{"formula": "strontium magnesium hydride (SrMgH4)", "sg": "Cmc2_1, orthorhombic", "case": "(010) facet, d_slab = 13.3 Å", "xc": "hybrid DFT (HSE06)", "theoretical Eg [eV]": 3.82}
{"formula": "intermetallic TiTa8(100) surface", "sg": "I4/mmm, tetragonal", "case": "d_slab = 4.9 Å", "xc": "DFT-PBEsol", "theoretical Eg [eV]": 0.00}
{"formula": "yttrium gallium aluminum nitride (YGa2AlN4)", "sg": "Pmm2, orthorhombic", "xc": "DFT (r2SCAN)", "volume per atom [Å3/atom]": 12.6}
{"formula": "chromium indium sulfide (Cr2InS4)", "sg": "I4_1/amd, tetragonal", "xc": "DFT-PBEsol", "lattice parameter along the a axis [Å]": 7.221, "c-axis lattice parameter [Å]": 10.21}
{"formula": "PbCdOCl2", "sg": "P21/c", "case": "(001) surface, 8.9 Å film", "xc": "DFT (LDA)", "E_vac − E_CBM [eV]": 4.55}
{"formula": "Rb2TeO2F4(110) surface", "sg": "C2/m, monoclinic", "case": "d_slab = 20.7 Å", "xc": "hybrid DFT (HSE06)", "theoretical Eg [eV]": 5.21}
{"formula": "intermetallic WNi9Sn2", "sg": "P4/mmm, tetragonal", "case": "Zn replacing Sn, 1/8 substitution", "xc": "HSE03", "electronic density of states near the Fermi level (within about 0.4 eV) [states/eV per atom]": 0.552}
{"formula": "Ag2HgSiS4", "sg": "I-42m", "xc": "HLE17", "hole eff. mass (directional harmonic avg.) [m_e]": 1.146}
{"formula": "strontium titanium iron oxide (Sr3TiFe2O9)", "sg": "P-3m1, trigonal", "xc": "hybrid DFT (HSE06)", "electronic density of states near the Fermi level (within about 0.4 eV) [states/eV per atom]": 0.056, "spin polarization near EF [%]": 82.30, "maximum local spin moment [Bohr magnetons]": 3.619}
{"formula": "intermetallic Fe5Pt2PdNi2(110) surface", "sg": "P4/mmm, tetragonal", "case": "d_slab = 5.6 Å", "xc": "DFT-PBEsol", "vacuum work function [eV]": 4.92}
{"formula": "manganese aluminum silicide (MnAl6Si2)", "sg": "P-62m, hexagonal", "xc": "optB86b-vdW", "electronic density of states near the Fermi level (within about 0.2 eV) [states/eV per atom]": 0.326}
{"formula": "La3Cs3TeS5", "sg": "Cm, monoclinic", "xc": "N12-SX", "remark": "doubtful: it includes the strain energy of another functional's geometry", "mixing energy relative to CsLaS2 and CsLaTe2 in the R-3m structure [meV/atom]": 16.74}
{"formula": "silver copper antimonide (AgCuSb)", "sg": "P4/nmm, tetragonal", "case": "(001) facet, d_slab = 12.6 Å", "xc": "DFT (LDA)", "theoretical Eg [eV]": 0.00}
{"formula": "intermetallic V8Rh", "sg": "I4/mmm, tetragonal", "case": "neutral Rh-on-vanadium antisite (next to 8 V), 27-atom simulation cell, Rh-rich chemical potentials", "xc": "hybrid DFT (HSE06)", "remark": "doubtful: it includes the strain energy of another functional's geometry", "formation energy E_f [eV]": -2.04}
{"formula": "LaAgZn2", "sg": "Fm-3m", "xc": "hybrid DFT (HSE06)", "electronic density of states near the Fermi level (within about 0.2 eV) [states/eV per atom]": 0.324, "mean Fermi velocity ⟨vF⟩ [10⁵ m/s]": 5.410}
{"formula": "copper indium gallium oxide (Cu2InGaO4)", "sg": "P-3m1, trigonal", "case": "neutral interstitial Cu, relative to the pure elements, supercell of 32 atoms", "xc": "DFT-PBEsol", "formation energy E_f [eV]": 2.73}
{"formula": "intermetallic Nb8V2Mo", "case": "(100)-oriented film, film thickness ~8 Å, plane indexed on the ordered lattice", "xc": "hybrid DFT (HSE06)", "vacuum work function [eV]": 4.01}
{"formula": "La8GeSe7", "sg": "I4/mmm, tetragonal", "case": "S replacing Se (site 2 of 2), 1/14 substitution", "xc": "DFT (LDA)", "electronic density of states near the Fermi level (within about 0.4 eV) [states/eV per atom]": 0.474}
{"formula": "intermetallic HfZnGa6", "sg": "P4/mmm, tetragonal", "case": "neutral Zn-on-Hf antisite, relative to the pure elements, supercell of 32 atoms", "xc": "DFT (r2SCAN)", "formation energy E_f [eV]": 2.29}
{"formula": "YAG (Y3Al5O12)", "sg": "Ia-3d", "case": "Hf substituting for Y, 1 in 12", "xc": "DFT (r2SCAN)", "remark": "doubtful: two programs disagree under PBEsol", "ΔE_sub [eV]": 2.66}
{"formula": "Ti2OF5", "sg": "Imm2, orthorhombic", "case": "vanadium replacing Ti, 1/8 substitution", "xc": "HISS", "remark": "doubtful: the cells may differ in a second way, such as a distortion that only some of them made, so their differences needn't come from the stated change", "maximum local spin moment [Bohr magnetons]": 1.641}
{"formula": "indium aluminum nitride (In6AlN7)", "sg": "R3m, rhombohedral", "case": "Ga replacing Al, 1/4 substitution", "xc": "DFT (r2SCAN)", "ΔE_sub [eV]": 1.60}
{"formula": "barium niobium sulfide (Ba3Nb2S7)", "sg": "I4/mmm, tetragonal", "case": "neutral interstitial S, relative to the pure elements, supercell of 24 atoms", "xc": "MS-B86bl", "remark": "doubtful: it includes the strain energy of another functional's geometry", "formation energy E_f [eV]": 0.97}
{"formula": "nickel silicide (Ni31Si12)", "sg": "P321, trigonal", "case": "neutral Si vacancy defect (site 5 of 5), 43-atom simulation cell, Si-rich chemical potentials", "xc": "LAK", "remark": "doubtful: it includes the strain energy of another functional's geometry", "formation energy E_f [eV]": 2.09}
{"formula": "Zn2OS", "sg": "I-42d", "case": "(110) surface, 5.2 Å film", "xc": "rMS-RPBEl", "valence band maximum below the vacuum level [eV]": 5.86}
{"formula": "chalcopyrite InCuS2", "sg": "I-42d, tetragonal", "case": "Be replacing Cu, 1/8 substitution", "xc": "DFT-PBEsol", "ΔE_sub [eV]": -0.15}
{"formula": "intermetallic CrIrCo2(001) surface", "sg": "Cmcm, orthorhombic", "case": "d_slab = 6.0 Å", "xc": "DFT-PBEsol", "remark": "doubtful", "average nearest-neighbor distance ⟨dNN⟩ [Å]": 2.443, "film thickness t from the outermost nuclear positions [Å]": 4.007, "smallest interatomic separation [Å]": 2.428}
{"formula": "CV2", "sg": "Pbcn, orthorhombic", "xc": "HSEsol", "theoretical Eg [eV]": 0.00, "measured": "VC0.5 (alloy, orthorhombic, Pbcn): band gap 0 eV (a metal, no gap)"}
{"formula": "Ga2SiS(110) surface", "sg": "I-42d, tetragonal", "case": "d_slab = 9.8 Å", "xc": "HISS", "E_vac − E_CBM [eV]": 4.11}
{"formula": "In3S4", "sg": "I41/amd", "case": "Cd substituting for In (6-fold site), 1 in 12", "xc": "hybrid DFT (HSE06)", "electronic density of states near the Fermi level (within about 0.4 eV) [states/eV per atom]": 0.249}
{"formula": "zirconium iridium silicide (ZrIrSi)", "sg": "Pnma, orthorhombic", "case": "(100) facet, d_slab = 13.0 Å", "xc": "HISS+SOC", "theoretical Eg [eV]": 0.00, "measured": "bulk ZrIrSi (C37 (Co2Si type), Pnma): band gap 0 eV (a metal, no gap)"}
{"formula": "intermetallic Ti4RuNi3", "sg": "P4/mmm, tetragonal", "case": "Pt replacing Ni (site 2 of 3), 1/12 substitution", "xc": "HSE12", "electronic density of states near the Fermi level (within about 0.4 eV) [states/eV per atom]": 0.704}